DFT results

1. monoclinic In₃MgBa₂ (#8), -0.75% biaxial strain in the (001) plane: hybrid DFT (HSE06) density of states within about 0.2 eV of the Fermi level 0.410 states/eV per atom, energy relative to the unstrained cell 0.850 meV/atom, mean in-plane stress, positive in tension -0.561 GPa